DFT results

According to harmonic transition-state theory on r²SCAN+rVV10//rev-vdW-DF2, SiClI2_ads → SiClI_ads + I_ads on silicon-terminated Mo3Si(110) (remark: the same calculation in rev-vdW-DF2 missed its lab check on barriers) has a log10 of the forward rate constant in s⁻¹ (200 °C) of 10.6, a log10 of the forward rate constant in s⁻¹ (300 °C) of 11.0, a log10 of the forward rate constant in s⁻¹ (400 °C) of 11.2 and a log10 of the backward rate constant in s⁻¹ (300 °C, per site at unit coverages) of 11.0.
According to r²SCAN+rVV10, a P4mm PbTiO3(001) ferroelectric capacitor with RuO2-terminated SrRuO3(001) top and bottom electrodes in short circuit (single-domain PbO-terminated slab at -1% biaxial misfit strain, 17 cation layers thick, cubic perovskite SrRuO3 constrained to the slab's in-plane lattice, abrupt contacts, polarization directed away from the contact where layer numbering starts) (remark: not checked against measurements) has a mean cation Bader charge in cation plane 1 of 1.46 e, a mean cation Bader charge in cation plane 2 of 2.29 e, a mean cation Bader charge in cation plane 3 of 1.43 e, a mean cation Bader charge in cation plane 4 of 2.30 e, a mean cation Bader charge in cation plane 5 of 1.43 e and a mean cation Bader charge in cation plane 6 of 2.30 e.